Simulation summary

Within r²SCAN+rVV10, the band of the bend of OH bonded to Si (mixed with the Si-O stretch of OH bonded to Si; the lower in wavenumber of 2 such; 2 modes per cell) at the reacting site after the step O-H* + SiMe3Cl → O-SiMe3* + HCl on amorphous SiO<sub>2</sub> with 4.1 OH/nm² (1.5 nm² cell) (remark: such values missed their lab check in r2SCAN+rVV10; one small patch, and a learned potential made the glass; the product may have lower forms) is found to have a harmonic wavenumber (intensity-weighted mean) of 914 cm-1.